Simulation summary

At the r2SCAN level, Sc2Zr3Ni4 (space group No. 14) shows a mean atomic volume of 17.5 Å³/atom.
At the r²SCAN+U+rVV10 level, TlCoAsCl6 (space group No. 149) shows a dNN(Co–Cl) of 2.45 Å, a dNN(As–Cl) of 2.50 Å and a dNN(Tl–Cl) of 3.14 Å.
At the r²SCAN+rVV10 level, Ba2Ag4Bi3Sb (space group No. 115) shows a dNN(Ag–Bi) of 2.79 Å, a dNN(Ag–Sb) of 2.90 Å and a dNN(Ba–Bi) of 3.69 Å.
At the r2SCAN level, Y3HfFe8 (space group R3m) shows a D(EF) of 0.62 per eV per atom.
According to r²SCAN+rVV10, CsNi2Se3 (space group No. 164) has an ab-plane hole mass of 2.5 m_e and a c-axis hole effective mass of 4.0 m_e.
At the r²SCAN+rVV10 level, K2PaUTe4 (space group P2/m) shows a partial DOS of Pa 6d states at EF per eV and Pa atom of 0.35, a partial DOS of Pa 5f states at EF per eV and Pa atom of 1.10, a partial DOS of U 6d states at EF per eV and U atom of 0.43, a partial DOS of U 5f states at EF per eV and U atom of 0.16, a partial DOS of Te 5s states at EF per eV and Te atom of 0.003 and a partial DOS of Te 5p states at EF per eV and Te atom of 0.038.
According to r2SCAN, Ca3Ga2Si2 (space group No. 71) (remark: metallic, and in good metals electrons carry most of the heat) has a B/G of 1.32, a P-wave velocity VP of 5.91 km/s, a shear wave velocity of 3.63 km/s, an average elastic wave velocity vm of 4.00 km/s, a Debye temperature θD of 416 K and an amorphous limit of the lattice thermal conductivity of 0.89 W/m-K.
According to r2SCAN, Ti4Zn3 (space group P6/mmm) has a formation energy of -0.20 eV/atom.